Calculated properties

hexagonal ordered W₀.₇₅Mo₀.₂₅Te₂ in P-6m2, (0001) biaxial strain, ε = +3% | rev-vdW-DF2 | energy relative to the unstrained cell 20.32 meV/atom | mean in-plane stress, positive in tension 4.142 GPa
tetragonal ordered Sn₀.₂₅Si₀.₂₅Ge₀.₅ in P-4m2, ε_[001] = +1.2%, uniaxial | WC | energy relative to the unstrained cell 0.792 meV/atom | uniaxial stress, positive in tension 0.835 GPa
orthorhombic Sn₃SiGe₂ in Imm2, (001) biaxial strain, ε = -2% | PBE | energy relative to the unstrained cell 6.234 meV/atom | mean in-plane stress, positive in tension -1.736 GPa
trigonal Hf₂Zr₄CB₅ in P3m1, ε_[0001] = -3%, uniaxial | PET-OMat-S (machine-learned potential) | energy relative to the unstrained cell 4.970 meV/atom | uniaxial stress, positive in tension -3.652 GPa